## gaseous Mo(CO)3(PF3), name: tricarbonyl(trifluorophosphine)molybdenum
binary-encounter-Bethe (BEB) theory on G0W0 levels//ωB97X-D3(BJ) results
remark: not checked against measurements
peak total electron-impact ionization cross section: 21.2 Å²
electron energy at the peak of the ionization cross section: 90 eV

## 3C-SiC, B–N complex (BC–NC), 3C polytype, charge +1, spin 1/2, about Cs symmetry, nucleus: C with 4 Si at 1.87 to 1.89 Å, 3.1 Å from the atom with the most spin, mean of 2 alike
PBEsol on HSE06 geometries results
isotropic ¹³C hyperfine coupling a: 1.56 MHz
axial ¹³C hyperfine coupling b (A∥ = a + 2b): 2.54 MHz
net spin on the atom (in its Voronoi cell): 0.023 electrons